DFT results

With r2SCAN+U, we obtain for monoclinic CaMnO2Br (No. 12) an E_f of -2.4 eV/atom.
Calculations on orthorhombic Ag2SnBi (No. 57) with r2SCAN+rVV10 yield an E_f of 0.1 eV/atom.
With r2SCAN+rVV10, we obtain for C6H18Br4N2Po (Cc) an E_f of -0.3 eV/atom.
Calculations on rhombohedral Na3Cd3OsO8 (No. 166) with r2SCAN meta-GGA yield an E_f of -1.4 eV/atom.
Calculations on triclinic Li2AgUCl8 (No. 2) with r2SCAN+U yield an E_f of -1.7 eV/atom.
Calculations on monoclinic Mn3Pd2Au6 (No. 12) with r2SCAN meta-GGA yield an E_f of -0.2 eV/atom.
With r2SCAN meta-GGA, we obtain for orthorhombic Sr2Mg3Pd4 (No. 64) an E_f of -0.6 eV/atom.
With r2SCAN meta-GGA, we obtain for HfNiB3 (Cmcm) an E_f of -0.6 eV/atom.
Calculations on monoclinic LaZnAl (No. 12) with r2SCAN meta-GGA yield an E_f of -0.5 eV/atom.
Calculations on orthorhombic Mg14TiCu (No. 38) with r2SCAN meta-GGA yield an E_f of 0.1 eV/atom.
With r2SCAN meta-GGA, we obtain for orthorhombic lithium calcium borate (LiCaBO3) (No. 61) an E_f of -2.9 eV/atom.
With r2SCAN meta-GGA, we obtain for tetragonal ScRh3Al2 (No. 123) an E_f of -1.1 eV/atom.